Calculated properties

Pt8 Si8 Ti7 Zn1 (space group F-43m, no. 216) / r2SCAN meta-GGA / formation energy: -0.9 eV atom⁻¹
(21-30) Cr1 Fe2 surface (space group P-3m1, no. 164) / r2SCAN meta-GGA / WF: 4.4 eV
LaPdSb (space group P63/mmc) / r2SCAN+rVV10 / V/N: 25 A^3/atom
Ba3 Pt1 S4 Se2 Zr1 (space group Cc, no. 9) / r2SCAN meta-GGA / K0: 44 GPa
Au8 F48 Ru1 Sb7 (space group P-1, no. 2) / r2SCAN+rVV10 (remark: the magnetic order is undecided) / largest atomic magnetic moment: 1.50 Bohr magnetons / magnetic polarization J: 0.04 T / FM stabilisation energy against the most favourable competing order: 0.0 meV per magnetic atom
Fe13 Pt3 (space group Amm2, no. 38) / r2SCAN meta-GGA / elastic shear modulus: 64 GPa / elastic modulus (E): 173 GPa
Li1 Mg1 O4 V1 (space group Cmcm, no. 63) / derived from HSE06, and from the study of self-trapping (r2SCAN+rVV10, with the carrier's self-interaction removed) / calculated energy gap minus the level depth of the self-trapped hole polaron: 3.43 eV
Cu1 Li1 Ru2 (space group P-3m1, no. 164) / r2SCAN+rVV10 / K0: 128 GPa
Bi4 Li5 S9 (space group I4/mmm, no. 139) / r2SCAN+rVV10 / net magnetization: 0.0 μ_B/atom
Th3PaC4 (space group C2/m), (101) surface / r2SCAN+rVV10 / surface energy: 1.2 J m⁻²
Cd1 Mg1 P2 Sr1 (space group C2/m, no. 12) / GGA-PBEsol / K0: 59 GPa
Chevrel-phase Mo3Se4 / r2SCAN meta-GGA / formation energy: -0.6 eV atom⁻¹
LaTeI (space group Pnma) / r2SCAN+rVV10 / calculated band gap: 2.3 eV
As1 P1 Zr1 (space group Pnma, no. 62) / r2SCAN meta-GGA / theoretical density: 6.09 g/cc / formation energy with respect to competing phases: 14 meV per atom / crystal binding energy relative to isolated atoms: 5.01 eV atom⁻¹ / total DOS at the Fermi energy: 0.15 per eV per atom
As1 Ga2 In2 O10 Tl1 (space group R-3, no. 148) / r2SCAN+rVV10 / elastic shear modulus: 60 GPa / elastic modulus (E): 160 GPa
Al1 Cs1 N5 Si2 Ta1 (space group Cm, no. 8) / r2SCAN meta-GGA / largest atomic magnetic moment: 0.14 Bohr magnetons / magnetic polarization J: 0.00 T / absolute spin polarisation at the Fermi level: 0.00 % / FM stabilisation energy against the most favourable competing order: -26 meV per magnetic atom